Formula, Space group, Case, Theory, Remark, E_vac − E_VBM [eV]
YAlO3, Pnma, "(100) surface, 8.0 Å film", HSE06@PBE, -, 7.55
In2 S1 Se1, P3m1, "two-dimensional crystal, 1L nanosheet", r2SCAN+D3(BJ), doubtful, 6.57
trisodium vanadate, I-42m, "(100) facet, 5.0 Å thick film", DFT-PBE, -, 4.51
In3Al2NAs4, R3m, "(010) surface, 6.0 Å film", DFT-PBEsol, -, 5.03
corundum-type gallia, -, "(0001) facet, 9.0 Å thick film", HSE06@PBE, -, 8.27
GaAlP2, P3m1, "(11-20) surface, 3.8 Å film", DFT-PBEsol, -, 5.90
BaMgC2O6, R-3m, "(11-20) surface, 10.1 Å film", DFT (r2SCAN), -, 6.88
Mg3 S1 Se2, P3m1, "(11-20) facet, 8.3 Å thick film", DFT (r2SCAN), -, 6.50
In4 S1 Se3, C2/m, "two-dimensional crystal, N = 2 layers", DFT (r2SCAN), -, 5.99
Mo1 Se4 W1, C2/m, "two-dimensional crystal, N = 3 layers", PBE+D3(BJ), -, 4.91
As2 Ba1 Ga2, P21/c, "(010) facet, 14.8 Å thick film", DFT-PBEsol, -, 3.54
boron thiophosphate, I-4, "(100) facet, 13.2 Å thick film", DFT (r2SCAN), -, 5.79
Ge2 Sb2 Se5, P-3m1, "two-dimensional crystal, 1L nanosheet", DFT (LDA), -, 5.53
lanthanum orthotantalate, I-4m2, "(100) facet, 6.0 Å thick film", DFT (r2SCAN), -, 5.44
indium(III) arsenide, -, "slab model of the (110) surface, approximately 9 Å thick, with Sb on the outermost As sites", PBE+D3, -, 4.41
Ga2 In1 Sb3, Imm2, "(010) facet, 13.5 Å thick film", DFT-PBE, -, 4.48